{"formula": "Ba2Pd4Sn3Sb", "sg": "P-4m2", "xc": "r2SCAN", "width of the hyperbolic frequency range [eV]": 0.00, "⟨ε2^inter⟩ (800–2500 nm)": 36}
{"formula": "trigonal SnAlPd4Ba2", "sg": "P-3m1, No. 164", "xc": "r2SCAN", "width of the hyperbolic frequency range [eV]": 0.16, "⟨ε2^inter⟩ (800–2500 nm)": 14}
{"formula": "monoclinic Sc6CS5", "sg": "C2/m, No. 12", "xc": "r2SCAN", "width of the hyperbolic frequency range [eV]": 0.00, "⟨ε2^inter⟩ (800–2500 nm)": 14}
{"formula": "monoclinic Pd3Sr2Ge2", "sg": "C2/m, No. 12", "xc": "r2SCAN", "width of the hyperbolic frequency range [eV]": 0.14, "⟨ε2^inter⟩ (800–2500 nm)": 28}
{"formula": "CaRuSn", "sg": "P4/nmm", "xc": "r2SCAN", "width of the hyperbolic frequency range [eV]": 0.00, "⟨ε2^inter⟩ (800–2500 nm)": 23}
{"formula": "tetragonal CuIrYSi2", "sg": "I-4m2, No. 119", "xc": "r2SCAN", "width of the hyperbolic frequency range [eV]": 0.00, "⟨ε2^inter⟩ (800–2500 nm)": 37}
{"formula": "orthorhombic AgPd5Sc6", "sg": "Immm, No. 71", "xc": "r2SCAN", "width of the hyperbolic frequency range [eV]": 0.00, "⟨ε2^inter⟩ (800–2500 nm)": 9.7}
{"formula": "tetragonal Pt3RhBa2Sb4", "sg": "P-4m2, No. 115", "xc": "r2SCAN", "width of the hyperbolic frequency range [eV]": 0.00, "⟨ε2^inter⟩ (800–2500 nm)": 26}